DFT results

| formula | case | functional | C_Q(²³Na) [MHz] | Voronoi spin population of the atom [electrons] |
|---|---|---|---|---|
| zincite (ZnO) | complex of sodium replacing zinc and nitrogen replacing oxygen, charge +2, spin 1, about C1 symmetry, nucleus: Na with 3 O at 2.13 to 2.21 Å and 1 N at 2.77 Å, part of the defect, 2.77 Å from the atom with the most spin | DD-PBE0 on HSE06 geometries | -6.58 | 0.006 |